DFT results

According to r2SCAN meta-GGA, InZn3KO5 (space group R3m) has a theoretical VBM–CBM gap of 1.65 eV.
According to GW (G0W0@r2SCAN), Be2NaK3F8 (space group P-3m1) has a theoretical VBM–CBM gap of 12.17 eV.
According to r2SCAN+rVV10, PO2Br (space group P41) has a theoretical VBM–CBM gap of 5.11 eV.
At the r2SCAN meta-GGA level, KBaRe2O6 (space group P4/mmm) shows a theoretical VBM–CBM gap of 0.00 eV.
At the HSE06 hybrid DFT level, Sc2Ca3C7 (space group I4/mmm) shows a theoretical VBM–CBM gap of 0.60 eV.
At the HSEsol level, Fr2HfCl6 (space group Fm-3m) shows a theoretical VBM–CBM gap of 5.58 eV.
According to HSE06 hybrid DFT, Cs2Tl3Mg2F9 (space group I4/mmm) has a theoretical VBM–CBM gap of 4.94 eV.
At the r2SCAN meta-GGA level, BaNiC2O6 (space group R-3c) shows a theoretical VBM–CBM gap of 2.96 eV.
At the r2SCAN+U level, VGdO3 (space group Pnma) shows a theoretical VBM–CBM gap of 0.88 eV.
According to r2SCAN meta-GGA, Mn3Fe3BP2 (space group P-62m) has a theoretical VBM–CBM gap of 0.00 eV.
According to r2SCAN meta-GGA, Zr4GdC4N (space group P4/nmm) has a theoretical VBM–CBM gap of 0.00 eV.
At the DFT (PBE) level, W3VHf2 (space group R-3m) shows a theoretical VBM–CBM gap of 0.00 eV.